Calculated properties

At the LDA level, the Co3Zn(110) surface (#123) (5.3 Å thick) (remark: doubtful) shows a spin polarization near the Fermi level of -73.84 %.
According to PBEsol, a neutral Al vacancy (site 2 of 3) in Fe4CoAl5 (P4/mmm) (40-atom cell) has a spin polarization near the Fermi level of -49.68 %, a total magnetic moment per cell of 13.49 μ_B and a largest local magnetic moment (spin contribution) of 1.560 μ_B.
According to r2SCAN, the Co7Cu(100) surface (#44) (3.7 Å thick) (remark: doubtful) has a spin polarization near the Fermi level of -76.13 %.
According to MS0, Mn2Ga2Se5 (P-3m1) (remark: not the ground state; doubtful) has a spin polarization near the Fermi level of 68.06 %.
At the r2SCAN level, a neutral silver vacancy (V_Ag) (next to 11 Ag and 1 Cr) in CrAg8 (#139) (periodic cell with 27 atoms) (remark: doubtful) shows a spin polarization near the Fermi level of -10.29 %.
According to r2SCAN+D3(BJ)-ATM, a magnesium atom occupying a scandium lattice site (Mg_Sc) in ScCu2O4 (#15) (substituted fraction x = 1/4) has a spin polarization near the Fermi level of 61.85 %, a total magnetic moment per cell of 2.97 μ_B and a largest local magnetic moment (spin contribution) of 0.523 μ_B.
At the PBEsol level, a (010) film of MnB4 (about 11 Å thick, with Ga for the outermost B) shows a spin polarization near the Fermi level of 32.86 % and a largest local magnetic moment (spin contribution) of 0.287 μ_B.
At the r2SCAN+rVV10 level, a manganese atom occupying a vanadium lattice site (Mn_V) (site 1 of 3) in Ti5V3Al2N6 (#156) (16.7% Mn substitution) (remark: doubtful) shows a spin polarization near the Fermi level of 8.93 %, a total magnetic moment per cell of 4.317 μ_B and a largest local magnetic moment (spin contribution) of 3.824 μ_B.
According to HSE06, CoRh2Pd12 (#12) has a spin polarization near the Fermi level of -64.51 % and a largest local magnetic moment (spin contribution) of 2.474 μ_B.
At the PBEsol level, Cr substituting for V in VMo2S4 (P-1) (1 in 4) shows a spin polarization near the Fermi level of -5.08 %, a total magnetic moment per cell of 0.656 μ_B and a largest local magnetic moment (spin contribution) of 2.293 μ_B.
According to HSE06, the (110) surface of Fe4NiAl5 (P4/mmm) (6.1 Å film) (remark: doubtful) has a spin polarization near the Fermi level of 18.31 %.
According to r2SCAN+rVV10, a vanadium atom occupying a titanium lattice site in TiMnGa4 (#123) (substituted fraction x = 1/4) (remark: doubtful) has a spin polarization near the Fermi level of -5.16 % and a largest local magnetic moment (spin contribution) of 2.583 μ_B.
According to HSE06, Nb substituting for Sc in Sc3Ir2CoSn3 (P-62m) (1 in 9) has a spin polarization near the Fermi level of 46.18 %.
At the MS-PBEl level, a nickel atom occupying a cobalt lattice site (Ni_Co) in Ru2CoCu2Al5 (#99) (substituted fraction x = 1/4) shows a spin polarization near the Fermi level of 0.64 % and a largest local magnetic moment (spin contribution) of 0.812 μ_B.
According to r2SCAN, HfTaMnAu9 (#139) has a spin polarization near the Fermi level of -11.10 %, a largest local magnetic moment (spin contribution) of 4.595 μ_B and a mixing enthalpy with respect to P4/mmm Hf2MnAu9 and P4/mmm Ta2MnAu9 of -6.216 meV per atom.
According to PBEsol, CoAg3Al3 (R3m) (remark: doubtful) has a spin polarization near the Fermi level of -32.34 %.
At the HSE06 level, the ZrCoPt2(100) surface (#139) (3.9 Å thick) (remark: doubtful) shows a spin polarization near the Fermi level of -3.72 %.
According to r2SCAN, the (101) surface of Co4PdAl5 (P4/mmm) (11.0 Å film) (remark: doubtful) has a spin polarization near the Fermi level of 25.88 %.
At the r2SCAN level, the (110) surface of TiPd2Zn3 (P4mm) (6.7 Å film) (remark: doubtful) shows a spin polarization near the Fermi level of 10.47 %.
According to optPBE-vdW, CoNi2Cu2Al5 (#99) (remark: doubtful) has a spin polarization near the Fermi level of 1.79 %.
According to PBEsol, a (001) slab of CoNi2 (thickness t ≈ 10 Å) (remark: doubtful) has a spin polarization near the Fermi level of -73.60 %.
According to PBEsol, the SmTl3(111) surface (#221) (5.5 Å thick) has a spin polarization near the Fermi level of 82.33 % and a largest local magnetic moment (spin contribution) of 5.801 μ_B.
According to optPBE-vdW, Cu substituting for Fe in FeNiSnO4 (Imma) (1 in 4) has a spin polarization near the Fermi level of -60.91 %, a total magnetic moment per cell of 5.021 μ_B and a largest local magnetic moment (spin contribution) of 3.521 μ_B.
According to r2SCAN+rVV10, the Fe2PtPdNi2(110) surface (#123) (3.7 Å thick) (remark: doubtful) has a spin polarization near the Fermi level of -49.75 %.
According to HSE06, a (110) slab of Ir5CoAl4 (thickness t ≈ 8 Å) (remark: doubtful: the cells may be in different spin or electronic states, so their differences needn't come from the stated change) has a spin polarization near the Fermi level of 16.78 %.
At the HSE06 level, the Fe4Pt2Pd3(100) surface (#12) (12.0 Å thick) (remark: doubtful) shows a spin polarization near the Fermi level of -43.44 %.
According to LAK, a neutral Fe-on-P antisite in YFe2GeP (I4mm) (25-atom cell) has a spin polarization near the Fermi level of -41.34 %, a total magnetic moment per cell of 25.43 μ_B and a largest local magnetic moment (spin contribution) of 2.584 μ_B.
According to r2SCAN+rVV10, neutral boron at an interstitial site (B_i) in HfCoAl2 (#123) (periodic cell with 32 atoms) (remark: doubtful) has a spin polarization near the Fermi level of -9.78 % and a total magnetic moment per cell of 5.628 μ_B.
According to LDA, the MoCr3Rh4(100) surface (#139) (3.7 Å thick) (remark: not the ground state; doubtful: the run may have ended in a false, metastable or unconverged electronic or spin state) has a spin polarization near the Fermi level of 34.55 %.
According to rVV10, a gadolinium atom occupying a tantalum lattice site (Gd_Ta) (site 2 of 2) in 4Hb-TaS2 (6.25% Gd substitution) (remark: doubtful: the cells may be in different spin or electronic states, so their differences needn't come from the stated change) has a spin polarization near the Fermi level of 3.04 % and a total magnetic moment per cell of 6.597 μ_B.
At the r2SCAN level, the YVGe(100) surface (#129) (3.9 Å thick) shows a spin polarization near the Fermi level of 46.42 %.
At the r2SCAN+rVV10 level, the Heusler MnCu2In(110) surface (8.6 Å thick) (remark: doubtful) shows a spin polarization near the Fermi level of -23.41 %.